Task: estimate the DFT-LDA result for KLiTe in P4/nmm, No. 129 (remark: doubtful).
Answer: hole mass (harmonic mean over directions) 0.592 m_e

Task: estimate the WC result for zinc-blende BP in F-43m (-3% biaxial strain in the (111) plane).
Answer: hole mass (harmonic mean over directions) 0.286 m_e

Task: estimate the DFT (PBEsol) result for ordered In0.5Al0.5P in P3m1, No. 156 ((0001)-plane biaxial strain: +1.6%).
Answer: hole mass (harmonic mean over directions) 0.296 m_e, shear modulus (Hill average) 36.61 GPa, Young's modulus (Hill average) 93.17 GPa, elastic constant C11 119.3 GPa and elastic constant C12 45.81 GPa

Q: What does r2SCAN meta-GGA give for ordered Ga0.5Al0.5P in P-4m2, No. 115 ((001)-plane biaxial strain: +2%)?
A: The hole mass (harmonic mean over directions) is 0.312 m_e, the energy relative to the unstrained cell is 6.902 meV/atom and the mean in-plane stress, positive in tension is 2.729 GPa.

When unstrained GaP (F-43m) is measured, the hole mass is 0.67 m_e (300 K).
Q: What does rSCAN give for zinc-blende gallium phosphide (ε_biax = +1.5% in the (001) plane, all other strains zero)?
A: The hole mass (harmonic mean over directions) is 0.211 m_e, the energy relative to the unstrained cell is 5.771 meV/atom and the mean in-plane stress, positive in tension is 2.941 GPa.

Q: What does DFT (PBEsol) give for zinc silicon nitride (ZnSiN2) in R3m, No. 160?
A: The hole mass (harmonic mean over directions) is 0.582 m_e, the shear modulus (Hill average) is 92.95 GPa, the Young's modulus (Hill average) is 239.2 GPa, the elastic constant C11 is 337.0 GPa and the elastic constant C12 is 123.5 GPa.

Task: estimate the PW91 result for ordered Mg0.5Zn0.5Se in R-3m, No. 166 (remark: doubtful).
Answer: hole mass (harmonic mean over directions) 0.574 m_e

Task: estimate the WC result for InBPSb in R3m (-1.5% biaxial strain in the (0001) plane) (remark: doubtful: the gap is so narrow that the bands may be inverted).
Answer: hole mass (harmonic mean over directions) 0.164 m_e

Task: estimate the DFT-LDA result for InGaAlP3 in P3m1.
Answer: hole mass (harmonic mean over directions) 0.233 m_e

Q: What does DFT (PBEsol) give for ordered Sc0.5Ga0.5N in R3m, No. 160 (at the lattice parameters of ScInN2)?
A: The hole mass (harmonic mean over directions) is 0.794 m_e.

In the lab, unstrained SiC (3C, F-43m) shows a hole mass of 0.45 m_e.
Task: estimate the DFT (PBEsol) result for 3C-silicon carbide (uniaxial strain ∥ [110]: +2%).
Answer: hole mass (harmonic mean over directions) 0.489 m_e, energy relative to the unstrained cell 5.315 meV/atom and uniaxial stress, positive in tension 8.619 GPa

Q: What does WC give for K2Te in Fm-3m (+2% uniaxial strain along [001]) (remark: doubtful)?
A: The hole mass (harmonic mean over directions) is 6.957 m_e.